First-principles data

Calculations on an ordered monolayer of the phosphonic acid C4H11O3P (R-PO(OH)2 → RPO3H* + ½ H2, R = butyl) on bare W(110) surface (packing density 4.04 molecules/nm², 2 per supercell) with optB88-vdW on rev-vdW-DF2 geometries (remark: not checked against measurements; noisy by about 0.05 eV) yield a substrate work function before coating of 5.07 eV.
Calculations on the reaction C4H12NOSi* + H* → C4H13NOSi at a full inhibitor layer of bis(dimethylamino)dimethylsilane (bound by SiMe2(NMe2)2 + H* → SiC4H12N* + C2H7N; 2.0 per nm²) on non-crystalline TiO<sub>2</sub> with 4.1 surface OH groups per square nanometer (lateral cell area: 1.46 nm²) with transition-state theory on rev-vdW-DF2//r2SCAN+rVV10 (remark: r2SCAN+rVV10 missed its lab check on layers' densities and losses; one patch of a glass that a learned potential made) yield an Arrhenius desorption energy E<sub>des</sub> of the gaseous product, T = 250 °C of 1.07 eV and a 250 °C desorption rate constant of the gaseous product, as log10(k/s⁻¹) of 9.9.
With transition-state theory on rev-vdW-DF2//r2SCAN+rVV10, we obtain for the reaction CF3COOH → O2CCF3* + H* (with the H going to the surface's N) on clean (100) surface of TiN (at a gas pressure of 10 Pa, in a 1.16 nm² simulation cell) (remark: this method missed its lab check on sticking probabilities; no saddle was found; the product can fall back, so it assumes a further step that takes 1 s) a lg(r<sub>net</sub> / s⁻¹) per site, competing pathways excluded, T = 150 °C of 4.4, a lg(r<sub>net</sub> / s⁻¹) per site, competing pathways excluded, T = 250 °C of 2.9, a lg(r<sub>net</sub> / s⁻¹) per site, competing pathways excluded, T = 350 °C of 0.2 and a lg(r<sub>net</sub> / s⁻¹) per site, competing pathways excluded, T = 450 °C of -1.7.
Calculations on a Ga atom (with a share of the trapped electrons; neighbours O at 1.92, 1.97 and 1.98 Å; nearest metal Ga at 2.54 Å; 2.86 Å from the defect) at interstitial H (charge -1; as a hydroxyl; nearest metals Zn at 2.4 Å, Ga at 2.4 Å, Ga at 2.9 Å, Ga at 3.1 Å and Ga at 3.6 Å) in amorphous Ga-Zn oxide (Ga:Zn = 5:1) with r2SCAN ΔSCF (remark: not checked against measurements; a learned potential made the glass; metals trap two of the electrons, and in HSE06 such forms are almost never as stable as charge +1; includes a lasting rearrangement of the glass; without the cell's charged background, about 0.2 eV higher per unit of positive charge) yield a Ga 2p binding energy relative to the average for gallium in the defect-free film of -0.97 eV.
Calculations on an Li atom inserted into amorphous Si<sub>4</sub>O<sub>5</sub>N<sub>2</sub> (total charge +1, sample mean over the set of cells) with r²SCAN (remark: a learned potential made the glass) yield a Q<sub>Bader</sub>(Li) at the saddle point of the migration path of 0.92 e, a net spin moment at the migration saddle point of 0 μ_B, a Li nearest-neighbor distance at the top of the migration barrier of 1.96 Å and an E<sub>strain</sub>(TS) of the amorphous host, migration of 0.54 eV.
With scalar-relativistic PBE0, we obtain for the He–Br pair (neutral atoms, isolated) (pair energy minus the sum of the isolated-atom energies, lowest state found) (remark: not checked against measurements) a pair interaction energy at an interatomic distance of 2.2 Å of 0.234 eV, a pair interaction energy at an interatomic distance of 2.4 Å of 0.106 eV, a pair interaction energy at an interatomic distance of 2.6 Å of 0.044 eV and a pair interaction energy at an interatomic distance of 2.8 Å of 0.016 eV.
With r²SCAN, we obtain for an ordered alloy with Bi substituting for 1 of 16 Si atoms in Si [Fd-3m] (neutral Si<sub>15</sub>Bi supercell, space group F-43m, (111)[11-2] shear, all other stress components relaxed) a separation of the silicon–bismuth neighbours most extended by the load when sheared to 38.5% strain of 2.731 Å, a separation of the silicon–bismuth neighbours most extended by the load when sheared to 42% strain of 2.750 Å, a separation of the silicon–bismuth neighbours most extended by the load when sheared to 44% strain of 2.767 Å, a separation of the silicon–bismuth neighbours most extended by the load when sheared to 45.5% strain of 2.778 Å, a separation of the silicon–bismuth neighbours most extended by the load when sheared to 46.4% strain of 2.788 Å and a separation of the silicon–bismuth neighbours most extended by the load when sheared to 47.2% strain of 2.795 Å.
Calculations on MoO2Br2 adsorbed on amorphous Al2O3 with 7.2 OH per nm² (1.11 nm² cell, gas at 10 Pa) with transition-state theory on ωB97M-V//r2SCAN+rVV10 (remark: not checked against measurements; includes a surface proton's move; one patch of a glass that a learned potential made; the slab has a lower form) yield a log10 of the equilibrium site occupancy (fraction of sites) by the intact molecule at 250 °C, neglecting reactions of 0.0.
Calculations on the elementary step TiF<sub>4</sub>* + AlH<sub>3</sub>* → AlH<sub>3</sub>F* + TiF<sub>3</sub>* on the Al-terminated (110) surface of γ-TiAl with optB88-vdW//rev-vdW-DF2 (remark: the same calculation in rev-vdW-DF2 missed its lab check) yield an activation barrier with respect to the separately adsorbed reactants of 0.64 eV.
With r2SCAN + Kubo-Greenwood on PBEsol geometries, we obtain for a random distribution of interstitial hydrogen in Ti [P6<sub>3</sub>/mmc] (mean over directions with stationary atoms, 12.0 defects for every 100 sites of the host lattice) (remark: not checked against measurements; the extrapolation to zero broadening is over 20% unsure) a residual (zero-temperature) resistivity of 42.7 μΩ-cm and a residual resistivity per unit defect concentration of 3.6 μΩ cm per % of sites.
Calculations on Cl at the symmetric [1-210] tilt grain boundary with (10-13) boundary plane in hcp Ru (substituted for the most compressed Ru atom, one solute atom per 0.67 nm² of grain boundary) with r²SCAN (remark: this method missed its lab check) yield a segregation energy relative to a substitutional site in bulk Ru (negative = favorable segregation) of -0.38 eV.
With r²SCAN, we obtain for Pt at the Ga position (PtGa) in beta-Ga<sub>2</sub>O<sub>3</sub> (Ga site with O coordination number 6 and average bond distance 2.00 Å, supercell moment 1 μB for charge 0, 0 μB for charge -1) (remark: one charge would lose its carrier to a band; from an extrapolated curve; such barriers missed their lab check, and real ones can be far lower) a Marcus barrier for electron capture in charge state 0 of 0.48 eV.
Calculations on SiMe3(NEt2) adsorbed on α-cristobalite SiO2(101) with 2.4 OSiMe3 and 2.4 OH per nm² (molecular adsorption, coverage 0.61 nm⁻²) with r2SCAN+rVV10 (remark: not checked against measurements; one of several forms of this termination) yield an energy of adsorption, negative when adsorption is favorable of -0.56 eV.
With r2SCAN+rVV10, we obtain for a rearranged configuration of clean monoclinic HfO<sub>2</sub>(001) after HCl adsorption at 5.7 molecules/nm² (lateral cell area of 1.05 nm²) (remark: a rebuilt layer, which a real surface needn't reach) an avg. Bader partial charge prior to modification, surface O binding 1 added H of -1.27 e, a post-modification mean Bader charge of surface O bound to 1 added H of -1.30 e, an average initial length of the O–Hf back bonds left unbroken by the modification, for surface O atoms that bond to 1 added H of 1.955 Å and a mean O–Hf back-bond length after modification, intact back bonds of surface O bonded to 1 added H of 2.097 Å.
Calculations on the initial uptake of RuO4 after the inhibitor CF3COOH (100 Pa; a full layer wherever it stays) on clean Ru(0001) surface versus an a-SiO<sub>2</sub> surface with 4.1 OH groups per nm² (precursor pressure at the surface 10 Pa) with transition-state theory on rev-vdW-DF2//r2SCAN+rVV10 (no better than guessing on published processes) (remark: this method missed its lab check on sticking probabilities; first steps on ideal surfaces, not a film's selectivity; one patch of a glass that a learned potential made; the limits are for a further step that takes 1 s or no time; the slab has a lower form; this approach missed its lab check on selectivity) yield a minimum log10 ratio of the uptake rate on Ru(0001) to that on SiO<sub>2</sub> at 150 °C of -28.0 and an upper limit of log10(R_Ru(0001)/R_SiO<sub>2</sub>) for uptake at 150 °C of -15.5.
Calculations on an extra La atom in amorphous AlN (charge +2, Fermi level at mid-gap, mean over cells' lowest sites) with HSE06 on r2SCAN geometries (remark: not checked against measurements; a learned potential made the glass; charge or spin leaves the guest in some cells; the glass settled further in some cells) yield a solution energy relative to a free La atom of -4.22 eV.
With RPBE, we obtain for Si3N4 [P63/m] (β-Si3N4-type structure, in tension along [10-11], other stresses relaxed) (remark: the same calculation in r2SCAN missed its lab check) an ideal tensile strength (first maximum of the true stress) of 55.0 GPa.
With LAK on r2SCAN geometries, we obtain for an O atom (bonded to 2 Ga; 3.60 Å from the defect) at an O vacancy holding one H (charge +1; as H on metal; the missing O was bonded to 3 In; nearest metals In at 2.0 Å, In at 2.1 Å, In at 2.5 Å, Ga at 3.2 Å and In at 3.5 Å) in amorphous In-Ga oxide (In:Ga = 1:1) (remark: such values missed their lab check; a learned potential made the glass) a C_Q(¹⁷O) of -4.85 MHz.
With HSE06 on r2SCAN+rVV10 geometries, we obtain for an isolated slab with 6 metal-atom layers built from bulk P21/c ZrO<sub>2</sub> in the (010) orientation (after adsorption of 4 H<sub>2</sub>O per 27 Å² on each of the two surfaces) (remark: not checked against measurements; some molecules are loosely bound and turn easily; sensitive to the arrangement of H) a magnitude of the vacuum-level step across the film of 0.02 eV and an ionisation energy minus that of the adsorbate-free film (taken from the bulk valence band edge, mean of both sides) of -1.20 eV.
With r2SCAN+rVV10//rev-vdW-DF2, we obtain for the reaction AlCpI2* → AlCpI* + I* on Al-terminated θ-CuAl2(001) (remark: the same calculation in rev-vdW-DF2 missed its lab check) an apparent activation energy relative to the gas-phase reactant of -1.86 eV.
Calculations on the etch step CHF3(g) → CHF2 (on 1 Pt) + F (on 1 Pt) (CHF3 breaking its C-F bond) on clean Pt(111) surface (lateral cell area of 1.07 nm²) with transition-state theory on rev-vdW-DF2//r2SCAN+rVV10 (remark: not checked against measurements; its electronic state is in doubt) yield a log10 of the rate in s⁻¹ at which a free site reacts over the barrier with the gas at 1 Torr, 25 °C of -29.7, a log10 of the rate in s⁻¹ at which a free site reacts over the barrier with the gas at 1 Torr, 250 °C of -15.7, a log10 of the rate in s⁻¹ at which a free site reacts over the barrier with the gas at 1 Torr, 600 °C of -8.0, a base-10 logarithm of the forward rate constant in s⁻¹ at 25 °C, with the adsorbed state as the initial state of -22.1 and a base-10 logarithm of the forward rate constant in s⁻¹ at 250 °C, with the adsorbed state as the initial state of -7.2.
Calculations on the reaction RuCl2(CO)3* → RuCl(CO)3* + Cl* on Al-terminated RuAl(100) with harmonic transition-state theory on optB88-vdW//rev-vdW-DF2 (remark: the same calculation in rev-vdW-DF2 missed its lab check on barriers; it probably has a faster way to split; no saddle, as the path falls straight to the products) yield a log10(k<sub>f</sub>/s⁻¹) at 200 °C of 10.6, a log10(k<sub>f</sub>/s⁻¹) at 300 °C of 10.9, a log10(k<sub>f</sub>/s⁻¹) at 400 °C of 11.2, a log10(k<sub>rev</sub>/s⁻¹) at 300 °C, per site at unit coverages of 5.3 and a log10 of the reactive sticking probability at 300 °C of 0.0.
With r2SCAN+rVV10, we obtain for the etch step (*C)3Si(OH) + HF(g) + HF(g) → (*C)2SiF(OH) + *CH + HF(g) (HF breaking the Si-C back bond, with a second HF as the proton's relay) on (0001)-oriented 4H-SiC whose topmost Si atoms each carry one OH (periodic slab with a lateral area of 0.98 nm²) (remark: on the hexagonally stacked one of this polytype's two terraces) an equilibrium length of the product's new Si-F bond of 1.65 Å and an equilibrium length of the product's new C-H bond of 1.08 Å.
With RPBE on rescaled rev-vdW-DF2 geometries, we obtain for Mo in place of one Si atom in the top plane of the Si-terminated C49-TiSi2(021) surface (axes a < c < b) (remark: the same calculation in rev-vdW-DF2 missed its lab check on pure metals; the real surface would probably be partly covered by its own adatoms; metastable, as the impurity lies lower away from the site) a formation energy of substitutional Mo on the Si site (referenced to the elemental solids) of 1.86 eV and a solute segregation energy (zero at the corresponding site 5.4 Å deep, negative where this site is more stable) of 0.44 eV.
Calculations on the band of the antisymmetric Ge-H stretch of GeH3 bonded to Si (4 modes per cell) at the reacting site after the step Ge2H6(g) → GeH3* + GeH3* (at the two atoms of one dimer (bare Si and bare Si)) on otherwise H-saturated 2×1 Si<sub>0.25</sub>Ge<sub>0.75</sub>(001) surface (lateral cell size 2.5 nm²) with rev-vdW-DF2 (remark: the product may have lower forms) yield a bond length averaged over the stretching bonds of 1.542 Å.
With PBE0-D3(BJ)//ωB97X-D3(BJ), we obtain for the dissociation of TeCl(NH<sub>2</sub>) into Te(NH<sub>2</sub>) and Cl in the gas phase (remark: not checked against measurements) a bond dissociation energy at 0 K of 2.79 eV.
With DD-PBE0 on HSE06 geometries, we obtain for a Ge interstitial (Ge<sub>i</sub>) in zinc-blende SiGe (an ordered alloy, charge +1, spin 1/2, about Cs symmetry, nucleus: Si with 4 Ge at 2.42 to 2.44 Å, 2.84 Å from the atom with the most spin) (remark: this charge is never the stable one; the isotropic part lacks core polarization) an isotropic hyperfine constant a(²⁹Si) of -58.3 MHz and an axial spin-dipolar term b of the ²⁹Si A-tensor (A∥ = a<sub>iso</sub> + 2b) of 0.37 MHz.
With r2SCAN+rVV10//rev-vdW-DF2, we obtain for CHCCCH2CHC adsorbed on Ir(111) (remark: the same calculation in rev-vdW-DF2 missed its lab check) an E<sub>f</sub> (vs. CH<sub>4</sub>(g), H<sub>2</sub>(g)) of 6.13 eV.
With r2SCAN+rVV10, we obtain for monoclinic (P21/c) ZrO2 with N on 1.56% of the anion sites and F on 1.56% of the anion sites (stress-free, Zr32O62NF cell) an effective coordination number of zirconium of 6.7, a mean bond length around Zr of 2.143 Å, an effective coordination number of oxygen of 3.4, a mean bond length around O of 2.143 Å, an effective coordination number of nitrogen of 3.9 and a mean bond length around N of 2.128 Å.
Calculations on SiHF<sub>2</sub>(ads) on Si-terminated WSi<sub>2</sub>(112), tetragonal phase with RPBE//rev-vdW-DF2 (remark: the same calculation in rev-vdW-DF2 missed its lab check) yield an E<sub>f</sub> [HF(g)/SiH<sub>4</sub>(g)/H<sub>2</sub>(g) reference] of -2.72 eV.
Calculations on splitting of chemisorbed COH into adsorbed CO and a hydrogen adatom on Al-terminated Al<sub>3</sub>Ti(110) with harmonic transition-state theory on optB88-vdW//rev-vdW-DF2 (remark: the same calculation in rev-vdW-DF2 missed its lab check on barriers) yield a log10(k<sub>f</sub>/s⁻¹) at 200 °C of 7.0, a log10(k<sub>f</sub>/s⁻¹) at 300 °C of 8.0, a log10(k<sub>f</sub>/s⁻¹) at 400 °C of 8.7 and a log10(k<sub>rev</sub>/s⁻¹) at 300 °C, per site at unit coverages of -0.2.
Calculations on the gas-phase dissociation SiCl(OH)3⁻ (in loosely held pieces) → SiCl(OH)2 + OH⁻ with ωB97M-V//ωB97X-D3(BJ) (remark: not checked against measurements; the ion is at best metastable) yield a dissociation energy at 0 K of 3.77 eV.